Simulation summary

hydroxylated anatase TiO2 (001) facet with 4.7 singly coordinated OH groups per nm², C atom (in C6H19N2Si, which has no bond to the surface; bonded to 3 H and Si; C-Si 1.86 Å) of reacted SiMe2(NMe2)2 (turned into C6H19N2Si (with H from the slab, with no bond to the surface)), adsorbate coverage of 0.78 per nm²; HSE06 ΔSCF on r2SCAN+rVV10 geometries (remark: not checked against measurements; the real surface's full reconstruction is left out; other products may be lower); carbon 1s core-level shift (CLS) vs. the C atom with 3 H and one Si as nearest neighbours in the free SiMe2(NMe2)2 molecule 1.49 eV
Ir(111), with a quarter layer of O in fcc hollows (2×2), C atom (in CO; bonded to O, and to O of the surface) of reacted dicobalt hexacarbonyl tert-butylacetylene (split into C10H10Co2O4 (on Ir), CO (on Ir and O) and CO2 (with O from the slab, with no bond to the surface)), coverage 0.98 per nm²; r2SCAN ΔSCF on r2SCAN+rVV10 geometries (remark: not checked against measurements; other products may be lower); core-level C 1s binding-energy shift (relative to C bonded to O and Co in gaseous CCTBA, after adding the adsorbate-free surface's work function) 1.35 eV; initial-state part of the C 1s shift (relative to C bonded to O and Co in gaseous CCTBA, after adding the adsorbate-free surface's work function) 1.37 eV; final-state (screening) part of the C 1s shift (relative to C bonded to O and Co in gaseous CCTBA, after adding the adsorbate-free surface's work function) -0.02 eV
bare amorphous InGaZnO4, C atom (in C2H8NSi; bonded to 3 H and N; C-N 1.50 Å) of reacted SiH3(NMe2) (split into C2H8NSi (on O and Zn) and H (on Ga)), coverage 0.86 per nm²; r2SCAN ΔSCF on r2SCAN+rVV10 geometries (remark: not checked against measurements; one small patch, and a learned potential made the glass; other products may be lower); core-level C 1s binding-energy shift (relative to C bonded to 3 H and N in gaseous SiH3(NMe2)) 0.29 eV; initial-state part of the C 1s shift (relative to C bonded to 3 H and N in gaseous SiH3(NMe2)) 1.48 eV; final-state (screening) part of the C 1s shift (relative to C bonded to 3 H and N in gaseous SiH3(NMe2)) -1.19 eV
pristine NiAl(110), C atom (in CO; bonded to O, and to Ni of the surface) of reacted COS (split into CO (on Ni) and S (on Al and Ni)), adsorbate coverage of 1.08 per nm²; r2SCAN ΔSCF on r2SCAN+rVV10 geometries (remark: not checked against measurements; other products may be lower); C 1s core-electron binding energy shift (ΔCEBE) from the C with bonded neighbours O and S in COS vapour, once the pre-adsorption work function is added to the surface value -4.39 eV; initial-state part of the C 1s shift (relative to C bonded to O and S in gaseous COS, after adding the adsorbate-free surface's work function) -0.51 eV; final-state (screening) part of the C 1s shift (relative to C bonded to O and S in gaseous COS, after adding the adsorbate-free surface's work function) -3.88 eV
pristine GaAs(110), C atom (in C2H5Zn; bonded to 2 H, C and Zn) of reacted ZnEt2 (split into C2H5Zn (on As) and C2H5 (on Ga)), adsorbate coverage of 0.74 per nm²; PBEsol ΔSCF on r2SCAN+rVV10 geometries (remark: not checked against measurements; other products may be lower); core-level C 1s binding-energy shift (relative to C bonded to 2 H, C and Zn in gaseous ZnEt2) -0.91 eV
bare monoclinic-phase HfO2 (-111) substrate, C atom (bonded to 3 H and C; one of 2 alike) of intact adsorbed iPrOH, adsorbate coverage of 0.76 per nm²; HSE06 ΔSCF on r2SCAN+rVV10 geometries (remark: not checked against measurements); core-level C 1s binding-energy shift (relative to C bonded to 3 H and C in gaseous iPrOH) -0.18 eV
bare AlN(10-10), C atom (bonded to 3 H and N; C-N 1.50 Å; one of 4 alike) of intact adsorbed SiH(NMe2)3, coverage 1.08 per nm²; HSE06 ΔSCF on r2SCAN+rVV10 geometries (remark: not checked against measurements; at best metastable, as a reacted form is lower); C 1s CLS (ref.: C bonded to 3 H and N in SiH(NMe2)3 gas) 0.33 eV
H-terminated Si(100)-(2×1) (one H per dimer atom), C atom (in C6H18N3Zr; bonded to 3 H and N; one of 6 alike) of the adsorbed product of the step Si-H* + Zr(NMe2)4 → Si-Zr(NMe2)3* + HNMe2, adsorbate coverage of 0.85 per nm²; r2SCAN ΔSCF on r2SCAN+rVV10 geometries (remark: not checked against measurements; the product may have lower forms); core-level shift (CLS) of C 1s relative to C with 3 H and one N as bonded neighbours in the isolated Zr(NMe2)4 molecule -0.02 eV; ΔE_initial(C 1s) relative to C bonded to 3 H and N in Zr(NMe₂)₄(g) 0.97 eV; final-state (screening) part of the C 1s shift (relative to C bonded to 3 H and N in gaseous Zr(NMe2)4) -0.99 eV
pristine RuAl(110), C atom (bonded to F and 2 C, and to Ru of the surface; one of 2 alike) of intact adsorbed hexafluorobutadiene, adsorbate coverage of 1.00 per nm²; RPBE ΔSCF on r2SCAN+rVV10 geometries (remark: not checked against measurements; at best metastable, as a reacted form is lower); core-level C 1s binding-energy shift (relative to C bonded to 2 C and F in gaseous C4F6, after adding the adsorbate-free surface's work function) -3.30 eV
β-Si3N4(0001) with 6.0 F and 6.0 NH per nm², C atom (in C2H6Al; bonded to 3 H and Al; one of 2 alike) of reacted AlMe3 (split into C2H6AlF (with F from the slab, with no bond to the surface) and CH3 (on Si)), adsorbate coverage of 0.67 per nm²; PBEsol ΔSCF on r2SCAN+rVV10 geometries (remark: not checked against measurements; other products may be lower); shift in C 1s binding energy from that of C bonded to 3 H and Al in gaseous trimethylaluminum (TMA) -0.19 eV
(101)-oriented α-cristobalite SiO2 with a single-silanol surface concentration of 4.9 × 10¹⁴ cm⁻², C atom (in a molecule with no bond to the surface; bonded to 3 H and C) of intact adsorbed EtCOOH, adsorbate coverage of 0.61 per nm²; HSE06 ΔSCF on r2SCAN+rVV10 geometries (remark: not checked against measurements); core-level C 1s binding-energy shift (relative to C bonded to 3 H and C in gaseous EtCOOH) -0.31 eV
adsorbate-free cubic-phase TaN(100) with structural distortion, C atom (in C3H9Si; bonded to 3 H and Si; one of 3 alike) of reacted SiHMe3 (split into C3H9Si (on N) and H (on Ta)), adsorbate coverage of 0.65 per nm²; RPBE ΔSCF on r2SCAN+rVV10 geometries (remark: not checked against measurements; the thin slab distorts; the surface is metastable, as it has a lower form; the slab is probably too thin, so it may be 0.4 eV off; other products may be lower); core-level C 1s binding-energy shift (relative to C bonded to 3 H and Si in gaseous SiHMe3, after adding the adsorbate-free surface's work function) -1.71 eV
bare Ge(100), with buckled dimers (p(2×2)), C atom (in C2H6Al; bonded to 3 H and Al; one of 2 alike) of reacted AlMe3 (split into C2H6Al (on Ge) and CH3 (on Ge)), coverage 0.78 per nm²; r2SCAN ΔSCF on r2SCAN+rVV10 geometries (remark: not checked against measurements; other products may be lower); shift in C 1s binding energy from that of C bonded to 3 H and Al in gaseous trimethylaluminum (TMA) -1.01 eV; initial-state contribution to ΔEB(C 1s), referenced to the C site with one Al and 3 H neighbors in Al(CH3)3(g) 0.83 eV; final-state (screening) part of the C 1s shift (relative to C bonded to 3 H and Al in gaseous AlMe3) -1.84 eV
amorphous Al2O3 with 7.2 OH per nm², C atom (in C2H5; bonded to 2 H and C, and to Al of the surface) of reacted ZnEt2 (split into C2H5Zn (on O) and C2H5 (on Al)), coverage 0.45 per nm²; PBEsol ΔSCF on r2SCAN+rVV10 geometries (remark: not checked against measurements; one small patch, and a learned potential made the glass; the surface is metastable, as it has a lower form; other products may be lower); core-level C 1s binding-energy shift (relative to C bonded to 2 H, C and Zn in gaseous ZnEt2) -1.45 eV
bare (110)-oriented tungsten surface, C atom (in C8H24N4Ta; bonded to 3 H and N; C-N 1.47 Å; one of 6 alike) of reacted Ta(NMe2)5 (split into C8H24N4Ta (on W) and C2H6N (on W)), adsorbate coverage of 0.88 per nm²; PBEsol ΔSCF on r2SCAN+rVV10 geometries (remark: not checked against measurements; other products may be lower); ΔEB(C 1s) relative to C bound to 3 H and N in PDMAT vapor, vacuum-referenced by adding the adsorbate-free surface's work function -0.35 eV
bare Mo(110), C atom (bonded to 2 H and 2 C; one of 2 alike) of intact adsorbed (benzene)(1,3-cyclohexadiene)ruthenium, coverage 0.89 per nm²; r2SCAN ΔSCF on r2SCAN+rVV10 geometries (remark: not checked against measurements; partly dissociated, with a bond stretched by over 18%; the hole is probably overscreened in this small cell; a charge-transfer final state, so the main line may lie higher); core-level C 1s binding-energy shift (relative to C bonded to 2 H and 2 C in gaseous Ru(C6H6)(chd), after adding the adsorbate-free surface's work function) 0.38 eV; final-state (screening) part of the C 1s shift (relative to C bonded to 2 H and 2 C in gaseous Ru(C6H6)(chd), after adding the adsorbate-free surface's work function) -1.66 eV
bare Rh(111), C atom (in CH3; bonded to 3 H, and to 3 Rh of the surface) of reacted AlMe2(OiPr) (split into C4H10AlO (on Rh) and CH3 (on Rh)), coverage 1.01 per nm²; PBEsol ΔSCF on r2SCAN+rVV10 geometries (remark: not checked against measurements; other products may be lower); C 1s CLS (reference: C bonded to 3 H and Al in gas-phase Al(CH3)2(OiPr), work function φ of the adsorbate-free surface added) -0.22 eV
NiSi(010) (clean surface, Pnma indexing, b = shortest axis), C atom (bonded to H and 2 C, and to Si of the surface) of intact adsorbed MgCp2, adsorbate coverage of 0.89 per nm²; r2SCAN ΔSCF on r2SCAN+rVV10 geometries (remark: not checked against measurements; the thin slab distorts; the surface is metastable, as it has a lower form; partly dissociated, with a bond stretched by over 18%; at best metastable, as a reacted form is lower); core-level C 1s binding-energy shift (relative to C bonded to H, 2 C and Mg in gaseous MgCp2, after adding the adsorbate-free surface's work function) -0.88 eV; initial-state part of the C 1s shift (relative to C bonded to H, 2 C and Mg in gaseous MgCp2, after adding the adsorbate-free surface's work function) 1.48 eV; final-state (screening) part of the C 1s shift (relative to C bonded to H, 2 C and Mg in gaseous MgCp2, after adding the adsorbate-free surface's work function) -2.36 eV
bare Cu(111), C atom (bonded to 3 H and N) of intact adsorbed MeNHNH2, coverage 1.14 per nm²; PBEsol ΔSCF on r2SCAN+rVV10 geometries (remark: not checked against measurements; the hole is probably overscreened in this small cell); core-level C 1s binding-energy shift (relative to C bonded to 3 H and N in gaseous MeNHNH2, after adding the adsorbate-free surface's work function) -0.22 eV
bare monoclinic ZrO2(-111), C atom (bonded to 3 H and N; C-N 1.46 Å) of intact adsorbed Hf(NMe2)4, coverage 0.75 per nm²; r2SCAN ΔSCF on r2SCAN+rVV10 geometries (remark: not checked against measurements); C 1s binding energy minus that of C bonded to 3 H and one N in Hf(NMe2)4 gas -0.18 eV; initial-state contribution to ΔCEBE(C 1s) w.r.t. C bonded to 3 H and N in an isolated Hf(NMe2)4 molecule 1.25 eV; C 1s binding-energy shift due to final-state effects, relative to carbon bonded to 3 H and N in gaseous tetrakis(dimethylamido)hafnium -1.43 eV
bare TiN(100), C atom (in C9H17HfN2; bonded to H, 2 C and Hf; one of 5 alike) of the adsorbed product of the step HfCp(NMe2)3 → Hf(C5H5)(NMe2)2* + NMe2*, coverage 0.86 per nm²; PBEsol ΔSCF on r2SCAN+rVV10 geometries (remark: not checked against measurements; the program warned about the relaxation's electronic state; the product may have lower forms); core-level C 1s binding-energy shift (relative to C bonded to H, 2 C and Hf in gaseous HfCp(NMe2)3, after adding the adsorbate-free surface's work function) -1.68 eV
4H-SiC (space group P6_3mc, No. 186), F substituting for C, 4H polytype, charge +3, on the C site with 4 Si at 1.88 to 1.90 Å, atom: C with 4 Si at 1.81 to 1.94 Å, 3.2 Å from the defect; PBEsol ΔSCF on r2SCAN geometries (remark: such values missed their lab check); C 1s core-level shift relative to the same site in the perfect crystal 1.42 eV; C 1s core-level binding energy shift relative to the average over C sites in the perfect crystal 1.39 eV
pristine C54 TiSi2(001), C atom (bonded to H, C and S, and to Si of the surface; one of 2 alike) of intact adsorbed thiophene, adsorbate coverage of 0.64 per nm²; r2SCAN ΔSCF on r2SCAN+rVV10 geometries (remark: not checked against measurements; the thin slab distorts; the surface is metastable, as it has a lower form); core-level C 1s binding-energy shift (relative to C bonded to H, C and S in gaseous thiophene, after adding the adsorbate-free surface's work function) -2.25 eV; initial-state part of the C 1s shift (relative to C bonded to H, C and S in gaseous thiophene, after adding the adsorbate-free surface's work function) 0.39 eV; final-state (screening) part of the C 1s shift (relative to C bonded to H, C and S in gaseous thiophene, after adding the adsorbate-free surface's work function) -2.64 eV
SiO2/4H-SiC (polar faces, model 4), C atom (bonded to 3 Si at 1.76 to 1.77 Å; 3.2 Å from the defect's centre; 1.5 Å into the 4H-SiC from the interface at the Si face (0001) of 4H-SiC) at a regular C-C bond with added H (charge -1; 0.5 Å into the 4H-SiC from the interface at the Si face (0001) of 4H-SiC) in a stack; PBEsol ΔSCF on HSE06 geometries (remark: atoms' shifts narrowly missed their lab check; one small model of the interface; the named bond stays whole, and another breaks); ΔBE (C 1s, same atom, with defect minus without) -2.89 eV; initial-state contribution to the C 1s core-level shift relative to the same atom without the defect -2.75 eV; final-state term of ΔEB(C 1s) relative to the same atom in the defect-free model -0.14 eV